DFT results

1. tetragonal Mo2MnB2(210) surface (P4/mbm): r2SCAN+rVV10 work function 4.65 eV
2. triclinic Co3NiAlSi3(011) surface (P1), nonmagnetic calculation: DFT-r2SCAN surface energy 2.26 J/m²